DFT results

compound, symmetry, case, theory, remark, result, expt.
Ti3Fe4Ga, "P4/mmm, #123", (001)-plane biaxial strain: +1.5%, r²SCAN, -, reflectance at 589 nm 56.33 %; refractive index at 589 nm 5.146; extinction coefficient at 589 nm 3.060; refractive index at 193 nm 1.035; extinction coefficient at 193 nm 2.316, -
pyrite PdSe2, -, 4 GPa, GGA-PBEsol, -, reflectance at 589 nm 50.74 %; refractive index at 589 nm 2.223; extinction coefficient at 589 nm 2.768; refractive index at 193 nm 1.525; extinction coefficient at 193 nm 1.143, -
Ag2AsOF5, "Imm2, #44", (001)-plane biaxial strain: -2%, DD-RSH-CAM, -, reflectance at 589 nm 2.985 %; refractive index at 589 nm 1.418; extinction coefficient at 589 nm 0.000; refractive index at 193 nm 1.524; extinction coefficient at 193 nm 0.004, -
CsAgCdSe2, "I-4m2, #119", -, mTASK, -, reflectance at 589 nm 15.02 %; refractive index at 589 nm 2.265; extinction coefficient at 589 nm 0.000; refractive index at 193 nm 2.444; extinction coefficient at 193 nm 1.033, -
V6GeGa, Pm-3, at 6 GPa, GGA-PBEsol, -, reflectance at 589 nm 56.62 %; refractive index at 589 nm 3.384; extinction coefficient at 589 nm 3.462; refractive index at 193 nm 1.752; extinction coefficient at 193 nm 1.829, -
Ge3TeSSe4, P3m1, -, rev-vdW-DF2, -, reflectance at 589 nm 41.00 %; refractive index at 589 nm 2.950; extinction coefficient at 589 nm 2.097; refractive index at 193 nm 1.059; extinction coefficient at 193 nm 2.490, -
B19 TiPt, Pmma, +1.5% uniaxial strain along [010], SG4, -, reflectance at 589 nm 48.99 %; refractive index at 589 nm 3.351; extinction coefficient at 589 nm 2.711; refractive index at 193 nm 1.512; extinction coefficient at 193 nm 2.490, -
CePtSi, "I41md, #109", 3 GPa, GGA-PBEsol, -, reflectance at 589 nm 56.24 %; refractive index at 589 nm 2.421; extinction coefficient at 589 nm 3.229; refractive index at 193 nm 1.543; extinction coefficient at 193 nm 1.979, -
CdO, "P63mc, #186", -, GGA-PBEsol, -, reflectance at 589 nm 15.23 %; refractive index at 589 nm 2.041; extinction coefficient at 589 nm 0.619; refractive index at 193 nm 1.741; extinction coefficient at 193 nm 0.573, CdO (Fm-3m): refractive index = 2.55 (at 589 nm)
Zn3Lu4Ga, "P4/mmm, #123", at the lattice parameters of Mg3Lu4Ga, GGA-PBEsol, -, reflectance at 589 nm 62.37 %; refractive index at 589 nm 2.679; extinction coefficient at 589 nm 3.865; refractive index at 193 nm 0.956; extinction coefficient at 193 nm 1.951, -
ordered HgSe0.75S0.25, "Pm, #6", -, rev-vdW-DF2, "doubtful: the cells may differ in a second way, such as a distortion that only some of them made, so their differences needn't come from the stated change", reflectance at 589 nm 40.10 %, -
Al7InAs8, P-3m1, -, DFT-LDA, -, reflectance at 589 nm 59.55 %; refractive index at 589 nm 3.513; extinction coefficient at 589 nm 3.791; refractive index at 193 nm 0.830; extinction coefficient at 193 nm 2.759, -
antiperovskite Sr3SnO, -, (001)-plane biaxial strain: -3%, EV93, -, reflectance at 589 nm 35.38 %; refractive index at 589 nm 3.227; extinction coefficient at 589 nm 1.452; refractive index at 193 nm 0.966; extinction coefficient at 193 nm 1.390, -
V5RhIn2, P-4m2, -, DFT-LDA, -, reflectance at 589 nm 57.62 %; refractive index at 589 nm 3.106; extinction coefficient at 589 nm 3.529; refractive index at 193 nm 1.143; extinction coefficient at 193 nm 1.966, -
Ti3IrPd2Ge2Si, "Amm2, #38", -, MS-B86bl, -, reflectance at 589 nm 48.44 %; refractive index at 589 nm 3.510; extinction coefficient at 589 nm 2.625; refractive index at 193 nm 1.742; extinction coefficient at 193 nm 2.109, -
ordered Ti3In0.5Ga0.5N, "P4/mmm, #123", -, TPSS, -, reflectance at 589 nm 55.67 %; refractive index at 589 nm 4.164; extinction coefficient at 589 nm 3.302; refractive index at 193 nm 1.305; extinction coefficient at 193 nm 2.502, -
Pd4NiAgSn2, "P4/nmm, #129", at the lattice parameters of Pd4AgAuSn2, r²SCAN, -, reflectance at 589 nm 55.27 %; refractive index at 589 nm 1.605; extinction coefficient at 589 nm 2.751; refractive index at 193 nm 1.621; extinction coefficient at 193 nm 1.866, -
PtNO2F6, Cmmm, -, rev-vdW-DF2, -, reflectance at 589 nm 17.92 %; refractive index at 589 nm 2.037; extinction coefficient at 589 nm 0.839; refractive index at 193 nm 2.842; extinction coefficient at 193 nm 1.341, -
InCuGaF6, P312, -, r²SCAN, "doubtful: a missing or small moment may come from starting with too little spin, or none", reflectance at 589 nm 3.854 %; refractive index at 589 nm 1.488; extinction coefficient at 589 nm 0.011; refractive index at 193 nm 1.392; extinction coefficient at 193 nm 0.490, -
graphite (C), "P63/mmc, #194", under uniaxial strain of +1.5% in the [1-100] direction, mTASK, -, reflectance at 589 nm 25.64 %; refractive index at 589 nm 2.354; extinction coefficient at 589 nm 1.188; refractive index at 193 nm 0.791; extinction coefficient at 193 nm 0.982, "unstrained C (graphite, P63/mmc): refractive index = 2.52 (at 550 nm, ellipsometry)"
ScTlSe2O8, "P-3m1, #164", -, HSE06+BSE, -, reflectance at 589 nm 10.46 %; refractive index at 589 nm 1.956, -
Zr3Ni3Al2Ga, "Amm2, #38", -, GGA-PBEsol, -, reflectance at 589 nm 59.01 %; refractive index at 589 nm 3.694; extinction coefficient at 589 nm 3.743; refractive index at 193 nm 1.434; extinction coefficient at 193 nm 2.042, -
Nb4CdGaC2, "P-6m2, #187", at the lattice parameters of Nb4InGaC2, r²SCAN, -, reflectance at 589 nm 43.96 %; refractive index at 589 nm 3.216; extinction coefficient at 589 nm 2.276; refractive index at 193 nm 2.095; extinction coefficient at 193 nm 2.495, -
MgTaIr2, "Fm-3m, #225", -, DFT-LDA, -, reflectance at 589 nm 45.56 %; refractive index at 589 nm 3.449; extinction coefficient at 589 nm 2.356; refractive index at 193 nm 1.438; extinction coefficient at 193 nm 2.373, -